Compound	Space group	Functional	Result
Ca3ZnMnO6	#167	r2SCAN+U	conduction-band density-of-states effective mass 9.7 m_0; effective DOS Nc (T = 300 K) 7.6e+20 cm⁻³; energy of the next same-spin conduction band above the lowest conduction band 0.00 eV; hole mass 3.9 m_0; mh* (DOS) 11 m_0; Nv at 300 K 9.1e+20 cm⁻³
BaInIO6	P312	r2SCAN	conduction-band density-of-states effective mass 0.53 m_0; effective DOS Nc (T = 300 K) 9.8e+18 cm⁻³; energy of the next conduction band above the lowest one 3.11 eV; hole mass 7.8 m_0; mh* (DOS) 17 m_0; Nv at 300 K 1.8e+21 cm⁻³
RbFeCl3·2H2O	Pcca	r2SCAN+U	conduction-band density-of-states effective mass 16 m_0; effective DOS Nc (T = 300 K) 1.7e+21 cm⁻³; energy of the next same-spin conduction band above the lowest conduction band 0.00 eV; hole mass 35 m_0; mh* (DOS) 19 m_0; Nv at 300 K 2.1e+21 cm⁻³
HoMo2SbO9	#15	r2SCAN	conduction-band density-of-states effective mass 3.3 m_0; effective DOS Nc (T = 300 K) 1.5e+20 cm⁻³; energy of the next conduction band above the lowest one 0.03 eV; hole mass 13 m_0; mh* (DOS) 8.8 m_0; Nv at 300 K 6.5e+20 cm⁻³
K3YSc2Se6	#12	r2SCAN+rVV10	conduction-band density-of-states effective mass 1.7 m_0; effective DOS Nc (T = 300 K) 5.4e+19 cm⁻³; energy of the next conduction band above the lowest one 0.22 eV; hole mass 0.65 m_0; mh* (DOS) 1.3 m_0; Nv at 300 K 3.6e+19 cm⁻³
FeSe3O9	#9	r2SCAN+U	conduction-band density-of-states effective mass 4.5 m_0; effective DOS Nc (T = 300 K) 2.4e+20 cm⁻³; energy of the next same-spin conduction band above the lowest conduction band 0.06 eV; mh* (DOS) 25 m_0; Nv at 300 K 3.1e+21 cm⁻³; splitting between the top valence band and the next same-spin band 1.32 eV
Rb3NaCr2O8	P-3m1	r2SCAN	conduction-band density-of-states effective mass 12 m_0; effective DOS Nc (T = 300 K) 9.8e+20 cm⁻³; energy of the next conduction band above the lowest one 0.01 eV; hole mass 7.8 m_0; mh* (DOS) 20 m_0; Nv at 300 K 2.3e+21 cm⁻³
LiRaGaF6	#149	r2SCAN	conduction-band density-of-states effective mass 0.52 m_0; effective DOS Nc (T = 300 K) 9.3e+18 cm⁻³; energy of the next conduction band above the lowest one 2.49 eV; hole mass 4.2 m_0; mh* (DOS) 15 m_0; Nv at 300 K 1.4e+21 cm⁻³
Ca3YAs3	#198	r2SCAN	conduction-band density-of-states effective mass 8.1 m_0; effective DOS Nc (T = 300 K) 5.7e+20 cm⁻³; energy of the next conduction band above the lowest one 0.00 eV; hole mass 0.38 m_0; mh* (DOS) 0.72 m_0; Nv at 300 K 1.5e+19 cm⁻³
C4H5N3O4S	P21/c	r2SCAN+rVV10	conduction-band density-of-states effective mass 5.2 m_0; effective DOS Nc (T = 300 K) 3e+20 cm⁻³; energy of the next conduction band above the lowest one 0.00 eV; hole mass 4.3 m_0; mh* (DOS) 5.5 m_0; Nv at 300 K 3.2e+20 cm⁻³
CaMg4S5	#12	r2SCAN	conduction-band density-of-states effective mass 0.69 m_0; effective DOS Nc (T = 300 K) 1.4e+19 cm⁻³; energy of the next conduction band above the lowest one 0.13 eV; hole mass 1.1 m_0; mh* (DOS) 2.0 m_0; Nv at 300 K 7.3e+19 cm⁻³
Ba4AlNbO8	P21/c	r2SCAN	conduction-band density-of-states effective mass 4.2 m_0; effective DOS Nc (T = 300 K) 2.1e+20 cm⁻³; energy of the next conduction band above the lowest one 0.00 eV; hole mass 11 m_0; mh* (DOS) 13 m_0; Nv at 300 K 1.2e+21 cm⁻³